DFT results

ordered SrTe0.5Se2.5 in P2_12_12, orthorhombic was studied in r²SCAN+rVV10 shifted to the HSE06 gap, where its refractive index at long wavelengths equals 3.74, its electronic permittivity equals 14.0, its refractive index at 589 nm equals 4.07, its birefringence at long wavelengths equals 0.620, its birefringence at 589 nm equals 1.104 and its onset of direct absorption at 1 per μm equals 0.78 eV.
Within r²SCAN+U shifted to the HSE06 gap, Ba4CeMn3O12 in R-3m is found to have a refractive index at long wavelengths of 2.20, an electronic permittivity of 4.83, a refractive index at 589 nm of 2.28, a birefringence at long wavelengths of 0.090, a birefringence at 589 nm of 0.108 and a Abbe number of 19.
Within r²SCAN+rVV10 shifted to the HSE06 gap, TeSe2 in P2_1, monoclinic is found to have a refractive index at long wavelengths of 3.38, an electronic permittivity of 11.4, a refractive index at 589 nm of 4.18, a birefringence at long wavelengths of 0.710, a birefringence at 589 nm of 1.024 and an onset of direct absorption at 1 per μm of 1.67 eV.
the potassium aluminum sulfide KAlS4 in P-1, triclinic was studied in r²SCAN+rVV10 shifted to the HSE06 gap, where its refractive index at long wavelengths equals 2.05, its electronic permittivity equals 4.22, its refractive index at 589 nm equals 2.14, its birefringence at long wavelengths equals 0.351, its birefringence at 589 nm equals 0.419 and its Abbe number equals 16.
Within r²SCAN+rVV10 shifted to the HSE06 gap, Np2O3Cl4 in P-1, triclinic is found to have a refractive index at long wavelengths of 2.21, an electronic permittivity of 4.90, a refractive index at 589 nm of 2.38, a birefringence at long wavelengths of 0.076, a birefringence at 589 nm of 0.099 and an onset of direct absorption at 1 per μm of 2.53 eV.
Within r²SCAN+rVV10 shifted to the HSE06 gap, C16H18N2O9 in P1, triclinic is found to have a refractive index at long wavelengths of 1.75, an electronic permittivity of 3.07, a refractive index at 589 nm of 1.80, a birefringence at long wavelengths of 0.411, a birefringence at 589 nm of 0.464 and a Abbe number of 22.
Within r²SCAN+rVV10 shifted to the HSE06 gap, SrHPO3·H2O in P2_1/c, monoclinic is found to have a refractive index at long wavelengths of 1.59, an electronic permittivity of 2.54, a refractive index at 589 nm of 1.61, a birefringence at long wavelengths of 0.023, a birefringence at 589 nm of 0.024 and a Abbe number of 73.
the rubidium yttrium bismuth selenide Rb3Y2BiSe6 in C2/m, monoclinic was studied in r²SCAN shifted to the HSE06 gap + SOC, where its refractive index at long wavelengths equals 2.47, its electronic permittivity equals 6.12, its refractive index at 589 nm equals 2.74, its birefringence at long wavelengths equals 0.179, its birefringence at 589 nm equals 0.279 and its Abbe number equals 5.0.
Within r²SCAN shifted to the HSE06 gap, LiIn(CN2)2 in Pbcn is found to have a refractive index at long wavelengths of 1.96, an electronic permittivity of 3.83, a refractive index at 589 nm of 2.00, a birefringence at long wavelengths of 0.677, a birefringence at 589 nm of 0.734 and a Abbe number of 29.
bismuth orthoniobate in I4_1/a, tetragonal was studied in r²SCAN shifted to the HSE06 gap, where its refractive index at long wavelengths equals 2.35, its electronic permittivity equals 5.53, its refractive index at 589 nm equals 2.44, its birefringence at long wavelengths equals 0.106, its birefringence at 589 nm equals 0.130 and its Abbe number equals 22.
Within r²SCAN shifted to the HSE06 gap, Ag2MgHgCl6 in R3 is found to have a refractive index at long wavelengths of 1.94, an electronic permittivity of 3.77, a refractive index at 589 nm of 2.01, a birefringence at long wavelengths of 0.046, a birefringence at 589 nm of 0.056 and an onset of direct absorption at 1 per μm of 3.19 eV.
Within r²SCAN shifted to the HSE06 gap, lanthanum(III) formate in R3m, rhombohedral is found to have a refractive index at long wavelengths of 1.69, an electronic permittivity of 2.84, a refractive index at 589 nm of 1.70, a birefringence at long wavelengths of 0.014, a birefringence at 589 nm of 0.018 and a Abbe number of 52.